Calculated properties

* I4̄2m NiSi₃P₄(100) covered by P6₃/m Nb₃Se₄(101̄0): r2SCAN+rVV10 minimum distance across the interface d_min 2.45 angstrom, interfacial dipole energy -1.41 eV
* amorphous Sn0.8Ga0.2O1.9 on GaN: r2SCAN with hybrid band edges (remark: a learned potential made the glass) VBO (barrier for holes from GaN into Sn₀.₈Ga₀.₂O₁.₉) 1.03 eV
* interface between Sc₃RuC₄ and diamond(110): DFT-r2SCAN interface energy per unit area 2.83 J m⁻²
* 1L WS₂ covered by P3₁21 GeO₂(101̄0): r2SCAN+rVV10 (remark: this method missed its lab check) out-of-plane static dielectric constant of the film 6.48
* P6₃/mmc Nb₂AlC(0001)/I4̄2d SiO₂(001) Schottky contact: r2SCAN+rVV10 with HSE06 band edges (remark: this method failed a lab check: a barrier's change between two metals on one substrate) n-type SBH 3.11 eV, p-type SBH 4.72 eV
* interface between Rh(001) and YPO₄(100): r2SCAN+rVV10 with HSE06 band edges n-type SBH 4.01 eV
* Pnma GeSe(001) on Pnma YF3(010): r2SCAN+rVV10 with HSE06 band edges valence band offset (GeSe relative to YF₃) 5.55 eV, conduction band offset (GeSe relative to YF₃) -3.44 eV
* La2Ni3 on In2AsP(001): DFT-r2SCAN interface energy per unit area -2.22 J m⁻²